With DFT-PBEsol, we obtain for a Na-for-Sr substitution (Na_Sr) in monoclinic O5SrV2 (P21/m, no. 11) (1 out of 4) a theoretical largest Eg near the Fermi energy of 2.512 eV and a theoretical energy gap between occupied and unoccupied states of 0.000 eV.

Calculations on the (1 1 0) surface of cubic GaMgSc (F-43m, no. 216) (slab thickness = 9.0 Å) with DFT (LDA) yield an ionisation energy of 4.04 eV.

With SCAN+rVV10, we obtain for tetragonal La2Si2TiZr (P-4m2, no. 115) a DOS within ~0.4 eV of EF of 1.110 states/eV per atom and a mixing enthalpy with respect to P4/nmm LaZrSi and P4/nmm LaTiSi of 6.945 meV per atom.

Calculations on orthorhombic CaCu2Ga4Y (Amm2, no. 38) with SevenNet-0 (machine-learned potential) (remark: without LO-TO splitting) yield a highest phonon wavenumber at q = 0 (without LO–TO splitting) of 202 cm⁻¹.

With WC, we obtain for an As-for-S substitution (As_S) in tetragonal CuFSSr (P4/nmm, no. 129) (1 out of 8) (remark: doubtful: it includes the strain energy of another functional's geometry) a substitutional energy of 1.86 eV.

With r2SCAN+rVV10, we obtain for neutral Sb on the Se site (Sb_Se) (site 1 of 2) in monoclinic Ge3Sb2Se2Te4 (Cm, no. 8) (supercell of 33 atoms) a theoretical energy gap between occupied and unoccupied states of 0.000 eV.

Calculations on O substituting for F (next to 1 Co and 2 Mg) in MgCoF4 (Cmmm) (under +1% of biaxial strain in the (001) plane ({001} on the underlying tetragonal axes), 12.5% O) with DFT-PBEsol yield a total magnetic moment per cell of 7 μB.

With DFT-r2SCAN, we obtain for the neutral Mg vacancy (V_Mg) in rhombohedral MgO6SiY2 (R-3, no. 148) (supercell of 40 atoms) a total magnetic moment per cell of 2 μB and a maximum atom-resolved spin moment of 0.217 μB.